Simulation summary

## aqueous conversion of [Ce(H2O)9]⁴⁺ (tricapped trigonal prismatic, singlet) to [Ce(H2O)8]⁴⁺ (square antiprismatic, singlet), balanced with H2O(l)
r²SCAN-D4/SMD//B3LYP-D4 with no outer waters results
remark: not checked against measurements
standard Gibbs energy change at 25 °C: 8.8 kJ/mol

## OH* dissociation to H* and O* on the Mo(321) surface
harmonic transition-state theory on rev-vdW-DF2 results
remark: this method missed its lab check on barriers
log10 of the forward rate constant in s⁻¹ (200 °C): 5.7
log10 of the forward rate constant in s⁻¹ (300 °C): 7.0
log10 of the forward rate constant in s⁻¹ (400 °C): 7.8
log10 of the backward rate constant in s⁻¹ (300 °C, per site at unit coverages): -0.5

## 4H-SiC [P6₃mc, No. 186], O–B defect pair (Oᵢ–B_C), 4H structure, charge state -1, at the carbon site coordinated by 4 silicon atoms at 1.89 Å
r²SCAN results
Bader charge of Si (mean over 2 atoms 2.0 Å from the defect's centre): 2.57 e
Bader charge of Si (one atom 2.1 Å from the defect's centre): 2.83 e
Bader charge of Si (one atom 2.4 Å from the defect's centre): 2.56 e
Bader charge of Si (one atom 2.5 Å from the defect's centre): 2.72 e
Bader charge of C (mean over 2 atoms 2.8 Å from the defect's centre): -2.70 e
Bader charge of C (one atom 3.0 Å from the defect's centre): -2.71 e

## gaseous MnBr(CO), name: bromo(carbonyl)manganese
PBE0-D3(BJ)//ωB97X-D3(BJ) results
remark: not checked against measurements; the ion may have a lower form
adiabatic electron affinity: 1.28 eV
anion vertical detachment energy: 1.59 eV

## CuAl2 [I4/mcm], B migration by the interstitial mechanism, at the highest saddle for diffusion along [001], B next to 4 Al and 2 Cu
r²SCAN results
remark: rough, from a coarse k-mesh
relaxation volume: 8.5 Å³

## gaseous HfCpH2, name: (cyclopentadienyl)dihydridohafnium
ωB97X-D3(BJ) results
shortest Hf-C distance (center to ligand): 2.411 Å
longest Hf-C distance (center to ligand): 2.536 Å
shortest Hf-H distance (center to ligand): 1.885 Å
longest Hf-H distance (center to ligand): 1.907 Å
smallest Cp-Hf-H angle: 110 degrees
largest Cp-Hf-H angle: 132 degrees

## amorphous oxide with a metal composition of In:Ga:Zn = 4:1:1, O atom (of a hydroxyl; neighbours Zn at 2.05 Å (which has 4 O), In at 2.16 Å (6 O), In at 2.16 Å (6 O); H at 1.015 Å; 1.01 Å from the defect) at interstitial H (charge +1; as a hydroxyl; nearest metals Zn at 2.2 Å, Zn at 2.3 Å, In at 2.7 Å, In at 2.7 Å and In at 2.8 Å)
HSE06 on r²SCAN geometries results
remark: such values missed their lab check; a learned potential made the glass; includes a lasting rearrangement of the glass
quadrupole coupling C_Q of ¹⁷O: -3.80 MHz
field-gradient asymmetry η: 0.25

## NH₂/NH-terminated amorphous Si₃N₄ (4.3 NH₂/nm², 4.3 NH/nm²), (cyclopentadienyl)tris(dimethylamido)hafnium adsorbed on a full inhibitor layer of trichloro(propyl)silane (bound by Si(nPr)Cl3 + H* → SiC3H7Cl2* + HCl; 2.6 per nm²), in-plane cell area 1.16 nm², pressure of the gas 10 Pa
transition-state theory on ωB97M-V//r²SCAN+rVV10 results
remark: not checked against measurements; one patch of a glass that a learned potential made; the slab has a lower form; with estimated vibrations
log10 of the equilibrium fractional coverage by the intact molecule, ignoring reactions (250 °C): -7.0